DFT results

optB88-vdW//rev-vdW-DF2 predicts that SiH2I on the Si-terminated (112) surface of tetragonal MoSi2 bearing 1.8 C6H6 species per nm² (1.65 nm² cell) (remark: the same calculation in rev-vdW-DF2 missed its lab check on clean surfaces) has a formation energy (against SiH4(g), HI(g) and H2(g)) of -1.70 eV.
r2SCAN gives an O vacancy near the interface of SiO2 on the polar faces of Al0.25Ga0.75N (1.4 Å into the amorphous SiO2 from interface 2, the N face, (000-1), of Al0.25Ga0.75N against SiO2, at a site bonded to 2 Si, Fermi level at the VBM of Al0.25Ga0.75N, against O2 molecules) (remark: one site in one model; not converged with the cell's size; not checked against measurements) a formation energy (charge +2) of 2.23 eV.
r2SCAN+rVV10//rev-vdW-DF2 predicts that SiH2CH3 adsorbed on Si-terminated CoSi2(111) precovered with 5.4 Co per nm² (1.12 nm² cell) (remark: the same calculation in rev-vdW-DF2 missed its lab check on clean surfaces; may include the slab's own magnetism) has a formation energy (against CH4(g), SiH4(g) and H2(g)) of -2.17 eV and a change in adsorption energy from the clean surface (positive if weaker) of -1.42 eV.
rev-vdW-DF2 gives CHCHCCHCC* on Ir(100) (remark: this method missed its lab check) a formation energy (against CH4(g) and H2(g)) of 5.25 eV.
optB88-vdW//rev-vdW-DF2 gives CF3C(O)CC(CF3)O adsorbed on Al/Cu-terminated η2-CuAl(001) (axes b < c < a) (remark: the same calculation in rev-vdW-DF2 missed its lab check) a formation energy (against H2O(g), CH4(g), HF(g) and H2(g)) of 7.05 eV.
RPBE//rev-vdW-DF2 gives SiH3 adsorbed on Ru/Si-terminated CsCl-type RuSi(110) precovered with 14.4 Si per nm² (0.97 nm² cell) (remark: the same calculation in rev-vdW-DF2 missed its lab check on clean surfaces; the surface itself rearranges) a formation energy (against SiH4(g) and H2(g)) of -0.21 eV and a change in adsorption energy from the clean surface (positive if weaker) of 0.61 eV.
rev-vdW-DF2 predicts that Al(N(CH3)2)3Cl adsorbed on Al-terminated D023-ZrAl3(110) (remark: this method missed its lab check) has a formation energy (against Al(s), CH4(g), NH3(g), HCl(g) and H2(g)) of 0.65 eV.
r2SCAN predicts that interstitial H near the interface of Si3N4 on the polar faces of GaN (5.0 Å into the amorphous Si3N4 from interface 1, the Ga face, (0001), of GaN against Si3N4, bonded to 1 N at charge +1, bonded to 1 Si at charge -1, Fermi level at the VBM of GaN, against H2 molecules) (remark: one site in one model; not checked against measurements) has a formation energy (charge 0) of 1.90 eV and a formation energy (charge -1) of 2.86 eV.
HSE06 gives H_i close to the Si(001)–HfO2 boundary (0.8 Å into the amorphous HfO2 from interface 2, the lower (001) face of Si against HfO2, bonded to 1 O at charge +1, bonded to 2 Hf at charge -1, Fermi level at the VBM of Si, against H2 molecules) (remark: one site in one model; its rebonding leaves an atom further out short of a bond; not checked against measurements) a formation energy (charge 0) of 1.44 eV.
r2SCAN predicts that interstitial Li near the interface of HfO2/SiO2 on Si(001) (model 2) (2.3 Å into the amorphous SiO2 from interface 3, the second interface of SiO2 with HfO2, bonded to 2 O at charge +1, Fermi level at the VBM of Si, against bcc Li) (remark: one site in one model; not checked against measurements) has a formation energy (charge +1) of -1.99 eV.
r2SCAN+rVV10//rev-vdW-DF2 predicts that CH3C(O)CHC(CH2)O adspecies on the Al termination of NiAl(100) (remark: the same calculation in rev-vdW-DF2 missed its lab check) has a formation energy (against CH4(g), H2O(g) and H2(g)) of 1.86 eV.
r2SCAN predicts that a C vacancy near the SiO2/4H-SiC(1-100) interface (0.2 Å into the 4H-SiC from interface 1, at a site bonded to 1 O + 3 Si, Fermi level at the VBM of 4H-SiC, against graphite) (remark: one site in one model; the defect moves or rebonds away from this site; its rebonding leaves an atom further out short of a bond; not converged with the cell's size; not checked against measurements) has a formation energy (charge -2) of 4.41 eV.
r2SCAN gives Ga on Si's site near the interface of Si3N4 on the polar faces of Al0.25Ga0.75N (5.6 Å into the amorphous Si3N4 from interface 1, the metal face, (0001), of Al0.25Ga0.75N against Si3N4, at a site bonded to 4 N, Fermi level at the VBM of Al0.25Ga0.75N, against α-Ga and Si) (remark: one site in one model; includes a wider rearrangement of the stack; not checked against measurements) a formation energy (charge +1) of 0.99 eV.
r2SCAN+rVV10//rev-vdW-DF2 gives CH3CH2CH2C adsorbed on Al/Cu-terminated θ-CuAl2(101) (remark: the same calculation in rev-vdW-DF2 missed its lab check) a formation energy (against CH4(g) and H2(g)) of 3.85 eV.
r2SCAN+rVV10//rev-vdW-DF2 predicts that atomic Ta adsorbed on Si-terminated TaSi2(10-12) precovered with 15.7 Si per nm² (1.53 nm² cell) (remark: the same calculation in rev-vdW-DF2 missed its lab check on clean surfaces; the surface itself rearranges; the layer rearranges into a lower form than its reference; an adsorbed state may be short-lived; the layer is metastable) has a formation energy (against Ta(s)) of -0.06 eV and a change in adsorption energy from the clean surface (positive if weaker) of -0.92 eV.
RPBE//rev-vdW-DF2 gives H/NiSi2(111) (adatom, Si-terminated surface, preadsorbed CH3 at 3.5 nm⁻²) (1.15 nm² cell) (remark: the same calculation in rev-vdW-DF2 missed its lab check on clean surfaces) a formation energy (against H2(g)) of -0.21 eV and a change in adsorption energy from the clean surface (positive if weaker) of 0.01 eV.